RuPt₄NiSi₄ (#38); GGA-PBEsol; lowest zone-center optical phonon frequency (negative if imaginary) 73.68 cm-1
La2NiSn (Pnma); BEEF-vdW; DOS within ~0.4 eV of EF 0.885 states/eV per atom
Ga₂AlP₃ (#8), Cm order with 39% unlike pairs; GFN1-xTB (tight binding); V/N 22 Å³ per atom
Pb2HgSeTe2 (I4/mmm); r²SCAN; calculated electronic band gap 0.0 eV
Ta2W2Ir (I4/mmm); r²SCAN; ρ_calc 18.68 g/cm³; nearest-neighbor distance averaged over all atoms 2.757 Å; unit cell dimension a 3.229 Å; c lattice constant 15.72 Å; mean distance between the iridium site and the 8 closest atoms 2.762 Å
C49 zirconium disilicide, at 10 GPa; r²SCAN; DOS within ~0.2 eV of EF 0.186 states/eV per atom
Ga₂Al₅As₄Bi₃ (#160); GGA-PBEsol; B0 55 GPa
MnAu6Zn (C2/m); MACE-MPA-0 (machine-learned potential); lowest zone-center optical phonon frequency (negative if imaginary) 35.28 cm-1
C₁₄H₁₂O₈S₄ (#2); r2SCAN+D4; electron band mass 3.21 m_e
FrK₂Hg₃Sb₂ (#166); GGA-PBEsol; DOS within ~0.2 eV of EF 0.864 states/eV per atom
Sc₄CoCu₂Ga (#166); HSE; DOS within ~0.2 eV of EF 0.487 states/eV per atom
K₂CaBr₄ (#139); GGA-PBEsol; V/N 37 Å³ per atom
ScAl2N3 (Amm2); PET-OMAD-S (machine-learned potential); lowest zone-center optical phonon frequency (negative if imaginary) 19.63 cm-1
Tl2TaSCl5 (I4mm); PET-MAD-S 1.6 (machine-learned potential); formation energy from the elements -1.4 eV per atom
TiVS₂ (#149); r2SCAN-L (remark: doubtful: it includes the strain energy of another functional's geometry); formation energy from the elements -1.2 eV per atom
CaS2O5 (C2/c), on the lattice of CaSe2O5; GGA-PBEsol; calculated electronic band gap 3.6 eV